First-principles data

WN2 (tungsten nitride) [P6_3/mmc], +1.2% uniaxial strain along [0001] | MS2 | calculated lowest direct band-gap energy E_dir 1.778 eV
Li4Cl3Br [C2/m], -1.5% biaxial strain in the (001) plane | HSE06@PBE | calculated lowest direct band-gap energy E_dir 6.890 eV